When RuCo2NiSi8 in Cm (at 8 GPa) is calculated with r²SCAN+rVV10, the density of states within about 0.4 eV of the Fermi level is 0.308 states/eV per atom.
We ran DFT-PBEsol on monoclinic Mn₂PCl in Cm and found that its volume is 14.4 Å³/atom.
When trigonal PbCdTe₂ in P3m1 is calculated with HSE06@PBE, the calculated band gap is 1.22 eV.
We ran DFT-PBEsol on rhombohedral Cs₆OI₄ in R-3c and found that its density is 4.149 g/cm³, its mean distance to the nearest neighbour is 3.213 Å, its lattice constant a is 14.18 Å, its lattice constant c is 18.22 Å and its mean distance from the I site to its first shell of neighbours is 3.892 Å.
We ran DFT-PBEsol on tetragonal ordered MgZr₀.₅Ti₀.₅O₃ in P4/mmm (remark: doubtful) and found that its hole mass (harmonic mean over directions) is 1.632 m_e.
We ran DFT-PBE on orthorhombic Ta₂S₅ in Pmmn (remark: doubtful: it includes the strain energy of another functional's geometry) and found that its formation energy is -0.70 eV/atom.
When BaPbZr2O6 in Pmm2 is calculated with MACE-MPA-0 (machine-learned potential), the volume is 15.3 Å³/atom.
When monoclinic Sn₃S₄Se₂ in Cm (-1.5% biaxial strain in the (001) plane) is calculated with PBE+D3(BJ), the longest distance from Se to its first shell of neighbours is 2.695 Å and the strain normal to the (001) plane is 1.361 %.
We ran DFT-PBE on SrHgTe2 in R-3m and found that its volume is 34.0 Å³/atom.
We ran HSE06@PBE on monoclinic GaAl₂B₂N₅ in Cm and found that its calculated band gap is 4.32 eV.
We ran DFT-PBEsol on La2FeCoO6 in P-1 (+4.5% uniaxial strain along [100]) and found that its volume is 11.4 Å³/atom.
We ran DFT-PBE on a free-standing 2D crystal of Pt₃GeSe₄ (remark: doubtful) and found that its ionization energy is 5.48 eV.
We ran EAM (force field) on L10 NiFe (-0.75% uniaxial strain along [001]) and found that its energy relative to the unstrained cell is 0.190 meV/atom and its uniaxial stress, positive in tension is -0.765 GPa.
When monoclinic YLuTa₂O₈ in P2 (+2.4% biaxial strain in the (010) plane, other dimensions held) is calculated with DFT (r2SCAN), the calculated smallest direct gap is 4.827 eV.
When trigonal Ga₂CS in P3m1 is calculated with GW (G₀W₀@PBE), the calculated smallest direct gap is 1.978 eV.
We ran DFT-PBE on Ho7Co4InGe12 in P4/m and found that its formation energy is -0.68 eV/atom.
When orthorhombic Mg₃Hf₂O₇ in Cmc2₁ (+3% biaxial strain in the (001) plane) is calculated with PBE0@PBE, the calculated smallest direct gap is 6.289 eV.
We ran GW (G₀W₀@PBEsol) on 4H-SiC in P63mc (-4.5% biaxial strain in the (0001) plane) and found that its calculated band gap is 2.66 eV. When unstrained SiC (4H, P63mc) is measured, the band gap is 3.26 eV (300 K).
We ran MACE-MPA-0 (machine-learned potential) on orthorhombic HfSnSe₄ in Imma and found that its formation energy is -0.82 eV/atom.
We ran PET-OMat-S (machine-learned potential) on trigonal HfNbAlC in P-3m1 and found that its shear modulus (Hill average) is 100.8 GPa, its Young's modulus (Hill average) is 245.1 GPa, its elastic constant C11 is 272.4 GPa, its elastic constant C12 is 68.21 GPa, its elastic constant C13 is 89.64 GPa and its elastic constant C33 is 255.2 GPa.
We ran hybrid DFT (HSE06) on cubic diamond (carbon) and found that its calculated band gap is 5.33 eV. Measurements on C (Fd-3m) find a band gap of 5.5 eV (diamond, 300 K).
When cubic calcium stannate is calculated with DFT-PBE, the calculated band gap is 1.49 eV. As measured, CaSnO3 (orthorhombic perovskite, Pnma) has a band gap of 4.4 eV.
We ran DFT-PBE on rhombohedral Rb₂Cs₂PI in R-3m (remark: doubtful: the gap is so narrow that the bands may be crossed or inverted) and found that its calculated smallest direct gap is 0.248 eV.
We ran DFT-PBEsol on a free-standing 2D crystal of SnS₂ (tin disulfide) (+1.5% biaxial strain in its plane) and found that its calculated band gap is 1.57 eV.